- Ti2SiAsTe2, neutral Te vacancy in a sheet, 24-atom cell: DFT-LDA (remark: doubtful) workfunction 4.6 eV
- full-Heusler Pd2SnTi, (1 1 0) face, slab thickness = 6.8 Å: HSE06 hybrid DFT workfunction 4.4 eV
- rock-salt indium arsenide (Fm-3m), (1 1 0) face, slab thickness = 16.0 Å: DFT-LDA workfunction 4.8 eV [expt.: InAs (F-43m): work function = 4.9 eV (single crystal, (110) face, n-type)]
- Co2Ni2Pd (R-3m), (10-11) face, slab thickness = 8.8 Å: r²SCAN+rVV10 workfunction 4.6 eV
- NiPtTiZn (I-4m2), (1 0 0) face, slab thickness = 3.8 Å: r2SCAN meta-GGA (remark: doubtful) workfunction 4.5 eV
- Ba2Bi2O2Te3 (C2/m), (0 1 0) face, slab thickness = 6.5 Å: DFT (PBEsol) workfunction 4.1 eV
- GeMn2 (I4/mmm), (1 0 0) face, slab thickness = 8.8 Å: r2SCAN meta-GGA workfunction 4.1 eV
- YZrP2 (R-3m), (10-10) surface, 7.7 Å film: r²SCAN+D3(BJ) workfunction 3.8 eV